Calculated properties

Within SCAN, an ultrathin sheet of Ga2In2S3Se [Cm] (2-layer-thick film) (remark: doubtful) is found to have an ionization energy of 6.3 eV.
S substituting for Cl in LuH2O2Cl [Pnma] (1 in 8) was studied in DFT (PBEsol), where its net spin moment of the cell equals 1 μB and its largest spin moment on one atom equals 0.554 μB.